DFT results

IrC$_3$O$_3$Cl (Pma2, orthorhombic) by HSE => computed bandgap energy 1.45 eV
CoCrO$_3$ (R3c, rhombohedral) by r²SCAN => magnetic moment 0.60 μB per atom
ScAlCO (P6$_3$mc, hexagonal) by r2SCAN+rVV10 => magnetic moment 0.00 μB per atom
RuOCl$_4$ (I4, tetragonal) by r2SCAN+rVV10 => mean atomic volume 23.3 A^3/atom
Ba2AuBi (Fm-3m) by AMSET without the carriers' screening of phonons (r2SCAN's bands fitted to HSE06's, with spin-orbit coupling) => relative contribution of polar optical phonons to electron scattering in the pure crystal at 300 K 97 %, thermoelectric power factor (PF) anisotropy ratio, best/worst axis, with electron doping optimised for the best axis (AMSET, T = 300 K) 1.0, peak n-type thermoelectric power factor S²σ at 300 K along the most favorable axis, from AMSET 52.5 μW/(cm K²), electrical conductivity at an electron concentration of 10¹⁹ cm⁻³ and 300 K (AMSET) 491 S/cm, AMSET-calculated mobility at 300 K for an electron concentration of 10¹⁹ cm⁻³ 306 cm²/(V s)
ZnSb$_2$ (P2$_1$/c, monoclinic), (210) face by r²SCAN => specific surface energy 0.39 J/m^2
CaYTe$_2$ (P4/mmm, tetragonal) by r²SCAN => ΔR between polarizations at 633 nm 2 points, mean imaginary relative permittivity ε″ due to interband transitions in the 800–2500 nm range 1.0, volume-normalized absorption cross-section of a small spherical particle in water, averaged over λ = 700–1350 nm 28.9 μm² per μm³, volume-normalized absorption cross-section of a small spherical particle in water, averaged over λ = 400–700 nm 4.6 μm² per μm³
MnPtO$_4$ (P2/c, monoclinic) by r2SCAN+U => computed E$_g$^dir 0.61 eV
CsRbCd2Br6 (R32), (10-17) surface by r2SCAN+rVV10 (remark: perhaps lowered by a distortion) => specific surface energy 0.33 J/m^2
V2W3Si3C (P63/mcm) by r²SCAN => bulk modulus K 247 GPa
GaP$_3$N$_6$ (Fdd2, orthorhombic) by Boltzmann equation in r2SCAN => fraction of the phonon thermal conductivity carried by interband tunneling at 300 K (r2SCAN BTE) 2.49 %, ratio of κ$_L$ in the most conductive direction to that in the least conductive at 300 K (Boltzmann transport, r²SCAN) 1.81, κ$_{lat}$ along the lowest-conductivity axis (T = 300 K, r²SCAN) 15.5 W/mK, ⟨Γ/ω⟩ (phonon BTE, r2SCAN, 300 K) 0.60 %, Tr(κ$_L$)/3 at 300 K from DFT (r2SCAN) and the Boltzmann transport equation 21.60 W/mK
LaPt2B2C (I4/mmm) by r2SCAN with the coupling to phonons => linear specific heat coefficient at the r2SCAN level 9.00 mJ/(mol K²)